First-principles data

Q: What does DFT (r2SCAN) give for Ba6Ga2O10 (No. 87)?
A: The rigidity modulus is 25 GPa and the elastic modulus is 67 GPa.

Task: estimate the r²SCAN with HSE06 band edges result for Pt on GaSb(110) (remark: this method failed a lab check: a barrier's change between two contacts on one III–V crystal; this method failed a lab check: a barrier's change between two nitrides or other such compounds on Si or Ge).
Answer: electron injection barrier 0.409 eV and hole injection barrier 0.128 eV

Q: What does r²SCAN with HSE06 band edges give for platinum silicide deposited on Ga2AsP(110) (remark: this method failed a lab check: a barrier's change between two contacts on one III–V crystal; this method failed a lab check: a barrier's change between two nitrides or other such compounds on Si or Ge)?
A: The electron injection barrier is 1.17 eV and the hole injection barrier is 0.642 eV.

Q: What does r²SCAN+rVV10 give for P-3m1 Ta2C(10-10) on Fm-3m HoTe(100)?
A: The interface separation energy is 2.86 J m-2, the shortest interatomic distance across the interface is 2.25 Å and the work function difference (film minus the substrate) is 1.97 eV.

Q: What does r²SCAN+rVV10 give for P63/mmc Mg(10-11) on Ia-3 La2O3(110) (remark: this method failed a lab check: work of separation)?
A: The interface separation energy is 0.980 J m-2.

Q: What does r²SCAN+rVV10 with HSE06 band edges give for the titanium ditelluride (0001)/tellurium(10-10) interface (remark: this method failed a lab check: a barrier's change between two metals on one substrate)?
A: The electron injection barrier is 0.540 eV and the hole injection barrier is -0.128 eV.

Task: estimate the r²SCAN+rVV10 with HSE06 band edges result for the Sc4C3(110)/barium stannate (110) heterojunction.
Answer: hole barrier from the film into the substrate 3.54 eV and electron barrier from the substrate into the film 1.92 eV

Task: estimate the r²SCAN+rVV10 result for rhodium(111)/zirconium diboride (0001).
Answer: interface separation energy 5.79 J m-2, shortest interatomic distance across the interface 2.52 Å and work function difference (film minus the substrate) 0.451 eV

Q: What does r²SCAN+rVV10 give for titanium nitride (100)/cadmium fluoride (110) (remark: this method failed a lab check: work of separation)?
A: The interface separation energy is 1.47 J m-2.

Q: What does r²SCAN+rVV10 give for Zr3Al3C5(0001)/orthorhombic calcium stannate (010)?
A: The shortest interatomic distance across the interface is 1.74 Å and the interface dipole potential step ΔV is -0.480 eV.

Q: What does r²SCAN+rVV10 with HSE06 band edges give for the TbMg(111)/CaGa4O7(100) interface (remark: this method failed a lab check: a barrier's change between two metals on one substrate; 4f levels left out)?
A: The electron injection barrier is -0.0528 eV and the hole injection barrier is 4.54 eV.

Q: What does r²SCAN+rVV10 with HSE06 band edges give for the sodium phosphide (0001)/tetragonal barium titanate (100) heterojunction?
A: The hole barrier from the film into the substrate is 2.90 eV and the electron barrier from the substrate into the film is 0.770 eV.

Task: estimate the DFT (r2SCAN) result for ZnRh2Si (No. 225).
Answer: rigidity modulus 72 GPa and elastic modulus 197 GPa

Q: What does r²SCAN+rVV10 give for C2/c Cu6Sn5(110) on Fm-3m CaS(100)?
A: The shortest interatomic distance across the interface is 2.27 Å and the interface dipole potential step ΔV is 1.15 eV.

Q: What does DFT (r2SCAN) give for Al2Ta (No. 141)?
A: The bulk elastic modulus is 147 GPa.

Q: What does r²SCAN+rVV10 give for strontium(10-11)/SrSn(010)?
A: The interface separation energy is 0.571 J m-2, the shortest interatomic distance across the interface is 3.44 Å and the work function difference (film minus the substrate) is 0.437 eV.

Task: estimate the r²SCAN+rVV10 with HSE06 band edges result for the strontium hafnate (001)/potassium telluride (110) heterojunction.
Answer: hole barrier from the film into the substrate -2.17 eV and electron barrier from the substrate into the film 0.796 eV

Q: What does r²SCAN+rVV10 with HSE06 band edges give for the copper(111)/boron oxide (01-11) interface (remark: this method failed a lab check: a barrier's change between two metals on one substrate)?
A: The electron injection barrier is 2.81 eV and the hole injection barrier is 5.71 eV.

Task: estimate the r²SCAN+rVV10 result for zinc oxide (11-20)/bismuth niobate (010).
Answer: interface separation energy 1.07 J m-2, shortest interatomic distance across the interface 2.03 Å and interface dipole potential step ΔV 1.67 eV

Task: estimate the r²SCAN+rVV10 with HSE06 band edges result for the indium tantalate (110)/manganese titanate (10-14) heterojunction.
Answer: hole barrier from the film into the substrate -1.23 eV and electron barrier from the substrate into the film 0.772 eV

Task: estimate the DFT (r2SCAN) result for purple plague deposited on indium phosphide (001).
Answer: specific interfacial energy 0.704 J m-2

Q: What does r²SCAN+rVV10 give for Fm-3m TaN(100) on Pm-3m YAg(100)?
A: The interface separation energy is 3.01 J m-2, the shortest interatomic distance across the interface is 2.33 Å and the work function difference (film minus the substrate) is -0.554 eV.

Task: estimate the r²SCAN+rVV10 with HSE06 band edges result for P63mc MgTe(11-20) on Pca21 HfO2(110), fit 2.
Answer: hole barrier from the film into the substrate 3.39 eV and electron barrier from the substrate into the film 0.465 eV

Task: estimate the r²SCAN+rVV10 result for Cmcm CrB(010) on R-3m Sb(01-15), fit 3.
Answer: interface separation energy 2.50 J m-2, shortest interatomic distance across the interface 2.47 Å and work function difference (film minus the substrate) 0.0823 eV